Simulation summary

## MgZnGa₂Al₂O₈ in Imm2, orthorhombic
DFT (LDA) results
energy of mixing from MgGaAlO4 and ZnGaAlO4 in the Imma structure: -3.623 meV/atom